DFT results

formula, system, method, Hirshfeld charge on the Ni in the first product [e], C-H distance (new bond in the second product) [Å], C-H Mayer bond order (new bond in the second product), Hirshfeld charge on the C in the second product [e]
gas-phase reaction Ni(dmap)2 + CH3 → Ni(CH3N(CH3)CH2CH(CH2)O)(dmap) + CH4, dmap: 1-dimethylamino-2-propoxide, ωB97X-D3(BJ), 0.17, 1.10, 1.00, -0.17